DFT results

When C2ZnN2Se2 (P21/c) is calculated with r²SCAN+D3(BJ), the average Zn-site bond length (4 nearest neighbors) is 2.284 Å.

When Zn2Cd4Se3Te3 (Cm) is calculated with HSE, the average Zn-site bond length (4 nearest neighbors) is 2.606 Å.

We ran r²SCAN on ZnAlInS2Te2 (C2) and found that its average Zn-site bond length (4 nearest neighbors) is 2.515 Å.

We ran HSE on Mg2ZnCdSeTe3 (Pm) and found that its average Zn-site bond length (4 nearest neighbors) is 2.638 Å.

When CdZn4Se3Te2 (Cm) is calculated with r²SCAN, the average Zn-site bond length (4 nearest neighbors) is 2.530 Å.

When Ba3SrZn2O6 (C2) is calculated with r²SCAN, the average Zn-site bond length (4 nearest neighbors) is 2.048 Å.